DFT results

Crystal, System, Functional, Remark, Isotropic ¹⁷O hyperfine coupling a [MHz], Axial ¹⁷O hyperfine coupling b (A∥ = a + 2b) [MHz], Quadrupole coupling eQVzz/h of ¹⁷O [MHz], Net spin on the atom (in its Voronoi cell) [electrons]
alpha-quartz SiO2, "Si_i defect, charge +3, spin 1/2, about C1 symmetry, nucleus: O with 2 Si at 1.60 to 1.64 Å, 3.02 Å from the atom with the most spin", DD-PBE0 on HSE06 geometries, this charge is never the stable one, -28.3, -3.96, -5.14, 0.036